First-principles data

Formula & Symmetry & System & experiment & Method & Result \\
\hline
orthorhombic LiCsGeF$_6$ & Imma, no. 74 & - & - & r2SCAN & bulk modulus 33 GPa \\
half-Heusler RhHfSb & F$\bar{4}$3m, no. 216 & - & - & r2SCAN & volume 20.4 Å³/atom \\
monoclinic MnNi$_3$CuO$_5$ & Cm, no. 8 & - & - & r²SCAN+U & energy of formation -1.26 eV/atom \\
trigonal Sn$_2$Zn$_3$Au$_3$Pd$_4$ & P$\bar{3}$m1, no. 164 & spin-paired calculation & - & r2SCAN & density 12.31 g/cm³; cohesive energy 3.47 eV/atom; states at Fermi level 0.315 per eV per atom \\
tetragonal MnRe$_2$B$_2$ & P4/mbm, no. 127 & - & - & PBE & largest atomic moment 1.50 μB; magnetisation 0.00 T; size of the spin polarisation at Fermi level 0.0 %; lead of parallel spins over the best other order -31 meV per magnetic atom \\
monoclinic FeNiCa$_2$O$_6$ & P2$_1$/c, no. 14 & - & - & r2SCAN & volume 10.2 Å³/atom \\
Mn2ScWO6 & P1 & - & - & r²SCAN+U & calculated least direct gap 1.61 eV \\
tetragonal AlYN$_2$ & P4/nmm, no. 129 & - & - & HSE06 & volume 11.8 Å³/atom \\
orthorhombic BaCO$_3$ & Pnma, no. 62 & - & formation enthalpy = -1216 kJ/mol, or -2.521 eV/atom (298 K) & PBE & energy of formation -2.26 eV/atom \\
tetragonal CrMo$_2$P & I$\bar{4}$2m, no. 121 & - & - & PBE & net moment 0.00 μB/atom \\
tetragonal Si$_2$O$_3$Br$_2$ & I4$_1$, no. 80 & - & - & r2SCAN & energy of formation -2.23 eV/atom \\
monoclinic Mn$_2$CsAsPo & C2/m, no. 12 & - & - & r²SCAN+rVV10 & spin polarisation of a current along its best direction 0.0 %; largest altermagnetic splitting 0.00 eV; mean altermagnetic splitting 0.000 eV \\